| formula | symmetry | case | functional | remark | substitution energy E$_{sub}$ [eV] |
|---|---|---|---|---|---|
| CaZnAsCl | - | Se substituting for Cl in a sheet, 1 in 8 | PBEsol | - | 2.4 |
| anti-NiAs-type NbN | - | Re-on-Nb substitution (Re$_{Nb}$), 1 out of 18 | HSE06 | - | 3.8 |
| ilmenite-type ZnGeO$_{3}$ | R$\bar{3}$ | Re-on-Zn substitution (Re$_{Zn}$), 1 out of 8 | MACE-MPA-0 (machine-learned potential) | - | 3.6 |
| tetragonal perovskite BaTiO$_{3}$ | - | Sr-on-Ba substitution (Sr$_{Ba}$), 1 out of 8 | rev-vdW-DF2 | doubtful: it includes the strain energy of another functional's geometry | -0.2 |
| LuAlB$_{2}$O$_{6}$ | R$\bar{3}$ | Cd-on-Al substitution (Cd$_{Al}$), 1 out of 4 | r2SCAN | doubtful | 7.6 |
| Cu3Au-type Pt$_{3}$In | - | Ag-on-Pt substitution (Ag$_{Pt}$), 1 out of 24 | PET-MAD-S 1.6 (machine-learned potential) | - | 0.5 |
| Hg$_{5}$Zn$_{2}$Se$_{7}$ | P1 | Sb-on-Se substitution (Sb$_{Se}$) (site 2 of 4), 1 out of 14 | PBEsol | - | 1.4 |
| skippenite (Bi2Se2Te) | R-3m | I substituting for Se, 1 in 14 | PBEsol+D3(BJ) | doubtful: it includes the strain energy of another functional's geometry | -0.1 |
| Mg2Cd4Se5Te | P1 | I substituting for Se (site 5 of 5), 1 in 20 | LDA | doubtful: it includes the strain energy of another functional's geometry | 0.7 |
| ScBr$_{3}$ | - | Te-on-Br substitution (Te$_{Br}$) in a sheet, 1 out of 24 | HSE06 | doubtful: it includes the strain energy of another functional's geometry | 2.5 |
| Ta$_{5}$B$_{2}$Ge | Fmmm | Zr-on-Ta substitution (Zr$_{Ta}$) (4-fold site), 1 out of 20 | r2SCAN+SOC | doubtful: it includes the strain energy of another functional's geometry | 1.2 |
| Y$_{4}$CuSeS$_{2}$ | P2/m | P-on-Se substitution (P$_{Se}$), 1 out of 4 | HSE06 | - | 0.3 |